Calculated properties

Within HSE06 (on a learned potential's structures, which DFT didn't relax again where its forces were small, with any size correction from that potential's own relaxations, and in HSE06's lattice), PSSe₂Zn (P1̄) (remark: here with no correction for the supercell's size) is found to have a migration barrier for Zn by vacancies along the easiest path, by HSE06 of 0.14 eV.